Computed values

Calculations on a free-standing 2D crystal of Ge2SeTe with DFT (PBEsol) yield a lowest optical phonon at the zone centre (negative if imaginary) of 60.50 cm⁻¹.

Calculations on Sr2CoGe (R3m) with DFT (PBEsol) yield a lowest optical phonon at the zone centre (negative if imaginary) of 73.64 cm⁻¹.

Calculations on AlW5 (C2/m, No. 12) with DFT (PBEsol) yield a lowest optical phonon at the zone centre (negative if imaginary) of 116.4 cm⁻¹.

Calculations on CdCrRh2 (P4/mmm, No. 123) with hybrid DFT (HSE06) yield a lowest optical phonon at the zone centre (negative if imaginary) of 104.1 cm⁻¹.

With DFT (PBEsol), we obtain for SrCu4Sb4 (I4/m, No. 87) a lowest optical phonon at the zone centre (negative if imaginary) of 53.01 cm⁻¹.

With PET-MAD-S 1.6 (machine-learned potential), we obtain for Au2ZnSnS4 (I-42m, No. 121) a lowest optical phonon at the zone centre (negative if imaginary) of -55.04 cm⁻¹.

Calculations on GdPtAl4Ge2 (R-3m, No. 166) with SevenNet-l3i5 (machine-learned potential) yield a lowest optical phonon at the zone centre (negative if imaginary) of 50.98 cm⁻¹.

With DFT (PBEsol), we obtain for ZrRh6Al (P4/mmm, No. 123) a lowest optical phonon at the zone centre (negative if imaginary) of 115.2 cm⁻¹.

Calculations on Ti2VAu (P4_2/mmc, No. 131) with DFT (PBEsol) yield a lowest optical phonon at the zone centre (negative if imaginary) of 100.1 cm⁻¹.

With PET-MAD-S 1.6 (machine-learned potential), we obtain for Nb2AuAl (I4/mmm, No. 139) a lowest optical phonon at the zone centre (negative if imaginary) of 106.5 cm⁻¹.

With PET-MAD-S 1.6 (machine-learned potential), we obtain for Ga2InP2As (Pmm2, No. 25) a lowest optical phonon at the zone centre (negative if imaginary) of 49.08 cm⁻¹.

With PET-OMat-S (machine-learned potential), we obtain for Sc4Pt2PdCu (R-3m, No. 166) a lowest optical phonon at the zone centre (negative if imaginary) of 53.76 cm⁻¹.

Calculations on TiRuNi2Ge2 (P4mm, No. 99) with DFT (PBEsol) yield a lowest optical phonon at the zone centre (negative if imaginary) of 79.18 cm⁻¹.

Calculations on Cs2NaAgF6 (Fm-3m, No. 225) with SevenNet-0 (machine-learned potential) yield a lowest optical phonon at the zone centre (negative if imaginary) of 52.65 cm⁻¹.

With PET-OMat-S (machine-learned potential), we obtain for Fe2Pd3Pt2Ni (Amm2, No. 38) a lowest optical phonon at the zone centre (negative if imaginary) of 73.23 cm⁻¹.

With r2SCAN+D3(BJ), we obtain for C22H14N2 (P21/c) (at 1.5 GPa) a lowest optical phonon at the zone centre (negative if imaginary) of 48.25 cm⁻¹.

Calculations on SrTa2V2O11 (Cm, No. 8) with PET-MAD-S 1.6 (machine-learned potential) yield a lowest optical phonon at the zone centre (negative if imaginary) of -41.81 cm⁻¹.

With DFT (PBEsol), we obtain for Cd4MgS5 (I-4m2, No. 119) a lowest optical phonon at the zone centre (negative if imaginary) of 42.23 cm⁻¹, a mean electronic relative permittivity of 5.796 and a long-wavelength refractive index (mean over directions) of 2.408.

With PET-OMat-S (machine-learned potential), we obtain for EuAuZn2Ge (I4mm) a lowest optical phonon at the zone centre (negative if imaginary) of 64.50 cm⁻¹.

With CHGNet 0.3.0 (machine-learned potential), we obtain for a free-standing 2D crystal of HfZrS2Te2 (uniaxially strained in-plane by +1.5%, normal to a shortest lattice vector, remaining dimensions unchanged) a lowest optical phonon at the zone centre (negative if imaginary) of -60.86 cm⁻¹.

With rVV10, we obtain for ZrW2Se8 (P-3m1, No. 164) a lowest optical phonon at the zone centre (negative if imaginary) of -26.01 cm⁻¹.

With DFT (PBEsol), we obtain for MgZrFeGe2 (C2/m) a lowest optical phonon at the zone centre (negative if imaginary) of 79.71 cm⁻¹.

With SevenNet-l3i5+D3(BJ) (machine-learned potential), we obtain for CCl3F3Si (C2/m, No. 12) a lowest optical phonon at the zone centre (negative if imaginary) of 25.60 cm⁻¹.

Calculations on CuHgInTe3 (Cm) with DFT (LDA) yield a lowest optical phonon at the zone centre (negative if imaginary) of 30.69 cm⁻¹.